Calculated properties

[r²SCAN] cobalt silicide CoSi [P213, #198], one Cl atom captured by the Si monovacancy, Cl next to 7 Co and 3 Si: Cl vibrational energy ħω (lowest of three modes, frozen host lattice) = 30 meV, energy quantum of the second-highest of the three localised chlorine vibrations with the host held fixed = 30 meV, vibrational quantum hν of Cl in a rigid host (stiffest of three modes) = 36 meV
[r²SCAN] tantalum aluminum carbide Ta2AlC [P63/mmc, #194], Cl_i migration, at the highest saddle for diffusion in three dimensions, Cl next to 3 Ta, host C displaced off the lattice sites: vibrational quantum of Cl for the lower of two modes orthogonal to the reaction coordinate (rigid host) = 60 meV, energy ħω of the higher of the two Cl modes transverse to the diffusion path (frozen lattice) = 60 meV
[r²SCAN] Hf [P63/mmc, #194], Cl–vacancy complex, Cl next to 5 Hf: Cl vibrational energy ħω (lowest of three modes, frozen host lattice) = 19 meV, energy quantum of the second-highest of the three localised chlorine vibrations with the host held fixed = 37 meV, vibrational quantum hν of Cl in a rigid host (stiffest of three modes) = 40 meV
[r²SCAN] palladium silicide Pd2Si [P-62m, #189], one Cl atom captured by the Pd monovacancy, the lowest of the inequivalent Pd sites, Cl next to 6 Pd and 5 Si, host Si displaced off the lattice sites: Cl vibrational energy ħω (lowest of three modes, frozen host lattice) = 16 meV, energy quantum of the second-highest of the three localised chlorine vibrations with the host held fixed = 22 meV, vibrational quantum hν of Cl in a rigid host (stiffest of three modes) = 23 meV
[r²SCAN] Ru-Ti compound RuTi [Pm-3m, #221], one Cl atom captured by the Ru monovacancy, Cl next to 4 Ti and 1 Ru: Cl vibrational energy ħω (lowest of three modes, frozen host lattice) = 29 meV, energy quantum of the second-highest of the three localised chlorine vibrations with the host held fixed = 35 meV, vibrational quantum hν of Cl in a rigid host (stiffest of three modes) = 35 meV